We ran DFT-PBEsol on the (100) surface of UCu2Ge2 [I4/mmm] (7.9 Å film) and found that its average nearest-neighbor distance is 2.505 angstrom, its film thickness measured between the outermost atomic centers is 6.279 angstrom and its minimum nearest-neighbour distance is 2.370 angstrom. When Ga2GeO5(001) surface [Cmcm] (t_film = 14.4 Å) is calculated with DFT-PBEsol, the surface energy per unit area is 1.16 J/m^2. We ran v2-sregTM on a neutral vacancy on the Sc sublattice (site 5 of 5) in Sc12GaAl3 intermetallic [P4/mmm] (simulation box of 32 atoms) and found that its average DOS within approximately ±0.4 eV of the Fermi level is 1.280 states/eV per atom. When a neutral vacancy on the Au sublattice (8-fold site) in Y4Au3Zn intermetallic [P4/mmm] (simulation box of 32 atoms) is calculated with DFT-PBEsol (remark: doubtful), the average DOS within approximately ±0.4 eV of the Fermi level is 0.723 states/eV per atom. We ran DFT-HSE06 on a (10-10) slab of Hf2Ni4ZnAl intermetallic [P-3m1] (t_film = 7.0 Å) (remark: doubtful: it includes the strain energy of another functional's geometry) and found that its surface energy per unit area is 2.44 J/m^2. We ran rVV10 on L12 CrPt3 and found that its average DOS within approximately ±0.4 eV of the Fermi level is 1.104 states/eV per atom, its spin polarisation of the electronic states near the Fermi level is 59.79 % and its largest single-site spin moment (m_max) is 2.704 μ_B. In the lab, CrPt3 (Pm-3m) shows an ordered moment of 2.22 μB (for Cr, 300 K, ordered alloy). When a (10-10) slab of RhPt2Ga2 intermetallic [P-3m1] (t_film = 10.7 Å) is calculated with r2SCAN+SOC, the average DOS within approximately ±0.2 eV of the Fermi level is 0.293 states/eV per atom. We ran PBEsol+D3(BJ) on RbGeSbBr6(11-20) surface [P312] (t_film = 10.8 Å) and found that its calculated minimum direct band gap is 2.193 eV. We ran DFT-PBEsol on a neutral Cd-on-Pb antisite (site 1 of 3) in lead cadmium telluride (Pb6CdTe7) [I4/mmm] (simulation box of 28 atoms) and found that its average outward displacement of the defect's nearest neighbors is -0.065 angstrom and its maximum atomic displacement in the host lattice is 0.195 angstrom. We ran DFT-HSE06 on the (11-20) surface of O3-NaCoO2 [R-3m] (5.8 Å film) and found that its largest single-site spin moment (m_max) is 2.942 μ_B. When Zr4CoPd [P4/mcc] is calculated with DFT (LDA), the average DOS within approximately ±0.4 eV of the Fermi level is 1.172 states/eV per atom. We ran MS-B86bl on Ba2Sr2Zn3F14 [P3] (remark: doubtful: it includes the strain energy of another functional's geometry) and found that its ΔE_f is -3.05 eV per atom. When a (110) slab of RuRhAl2 intermetallic [Fm-3m] (t_film = 4.2 Å) is calculated with DFT (LDA) (remark: doubtful: it includes the strain energy of another functional's geometry), the surface energy per unit area is 2.71 J/m^2. When a (001) slab of WRh2 intermetallic [I4_1/amd] (t_film = 11.5 Å) is calculated with DFT-HSE06, the work function is 4.99 eV. When a neutral vacancy on the Zn sublattice (site 2 of 3) in magnesium cadmium zinc oxide (Mg3Cd2Zn3O8) [Cm] (supercell size: 32 atoms, reference: pure elements) is calculated with DFT-HSE06 (remark: doubtful: it includes the strain energy of another functional's geometry), the ΔE_f is 6.67 eV. When Br incorporated on the S sublattice (site 2 of 4) in RbVP2S7 [C2] (substituted fraction x = 1/28) is calculated with DFT-HSE06 (remark: doubtful), the calculated largest energy gap near the Fermi level is 1.449 eV. When a (001) slab of Ta5Ru6Ni intermetallic [Immm] (t_film = 19.1 Å) is calculated with BEEF-vdW, the work function is 4.86 eV. When Nb4B2SnS [P-6m2] is calculated with PET-MAD-S 1.6 (machine-learned potential), the B_0 is 154 GPa. When a neutral Pd vacancy (site 3 of 4) in Ca2ZrPd9 [P4/mmm] (24-atom cell) is calculated with HSE12s, the average DOS within approximately ±0.4 eV of the Fermi level is 0.261 states/eV per atom. When a two-dimensional (2D) nanosheet of Ti2Pt3S5Se5 [Cm] (thickness 1 layer) is calculated with HISS (remark: doubtful: the cells may differ in a second way, such as a distortion that only some of them made, so their differences needn't come from the stated change), the calculated band gap E_g is 1.64 eV. When Ru incorporated on the Ta sublattice in B1 TaC (substituted fraction x = 1/16) is calculated with DFT-r2SCAN (remark: doubtful), the ΔE_sub is 3.56 eV. When the (110) surface of Pd2GeSi [P4mm] (4.8 Å film) is calculated with DFT-HSE06, the calculated band gap E_g is 0.00 eV. We ran rVV10 on VSCl [C2/m] and found that its average DOS within approximately ±0.2 eV of the Fermi level is 0.707 states/eV per atom, its G_H is 17.52 GPa, its Young's modulus (Voigt–Reuss–Hill average) is 45.88 GPa and its Hill-averaged Poisson ratio is 0.309. When barium copper antimonide (Ba3Cu4Sb4) [P-1] is calculated with vdW-DF2, the average DOS within approximately ±0.4 eV of the Fermi level is 0.257 states/eV per atom.